DFT results

Q: What does r2SCAN meta-GGA give for intermetallic BaAg₃Al₅ [Cmcm]?
A: The density is 5.27 g/cm³, the energy above competing phases is 14 meV/atom, the cohesive energy is 3.38 eV/atom and the states at Fermi level is 0.31 per eV per atom.